Calculated properties

compound; case; functional; remark; result
amorphous InGaZnO4 cooled from the melt at 270 K/ps; 24 In atoms, no defects, quench #2; DFT (r2SCAN); "not checked against measurements; a learned potential made the glass"; "mean initial-state In 1s binding-energy shift (of the 11 bonded to 5 O, relative to the mean of all) 0.05 eV; mean initial-state In 1s binding-energy shift (of the 12 bonded to 6 O, relative to the mean of all) -0.08 eV"
amorphous SiO2 with 4.1 OH per nm²; "C atom (bonded to 2 H, N and C; C-N 1.50 Å, C-C 1.52 Å) of intact adsorbed Hf(NEtMe)4, coverage 0.69 per nm²"; r2SCAN+rVV10; "one small patch, and a learned potential made the glass; the surface is metastable, as it has a lower form; at best metastable, as a reacted form is lower"; "shortest bond length C-H 1.09 Å; longest bond length C-H 1.10 Å; height above the adsorbate-free surface's top heavy atom 1.2 Å"